Q: What does r2SCAN give for tetragonal BaCo$_{2}$Ga$_{4}$ (P4/mmm) (no spin)?
A: The V/N is 19 Å³ per atom.